First-principles data

PET-MAD-S 1.6 (machine-learned potential) gives neutral H in an interstitial position (H_i) in ScTl2BiS4 (space group P2/m) (32-atom cell, chemical potentials of the pure elements) a defect formation enthalpy ΔH_f of 0.96 eV.
r2SCAN gives a (110)-oriented Y3Ru2Au surface (space group P4/mmm) (7.2 Å slab) an electronic density of states near the Fermi level (within about 0.2 eV) of 1.037 states/eV per atom.
BEEF-vdW predicts that Mo on the Ti site (MoTi) (site 1 of 3) in Ti4CoCu3 (space group P4mm) (substituted fraction x = 1/16) has an electronic density of states near the Fermi level (within about 0.4 eV) of 0.802 states/eV per atom.
PBEsol predicts that a (110)-oriented surface of calcium squarate (CaC4O4) (space group I41/amd) (9.7 Å slab) has a surface energy of 0.36 J/m².
HSE06 gives Pt on the Ni site (PtNi) in L12 MnNi3 (space group Pm-3m) (substituted fraction x = 1/24) an electronic density of states near the Fermi level (within about 0.4 eV) of 0.373 states/eV per atom, a spin polarization near E_F of -39.53 %, a total spin magnetic moment of the cell of 46.87 μB and a maximum local spin moment of 3.973 μB.
r2SCAN predicts that the (010) surface of MgAg5Ga6 (space group C2/m) (8.8 Å film) has a work function φ of 4.27 eV.
HSEsol gives the (010) surface of La3Rh2In3 (space group C2/m) (11.9 Å film) (remark: doubtful: it includes the strain energy of another functional's geometry) a surface energy of 1.27 J/m².
SCAN gives SrCa4MgO6 (space group C2/m) (remark: doubtful: it includes the strain energy of another functional's geometry) an enthalpy of formation of -3.13 eV per atom.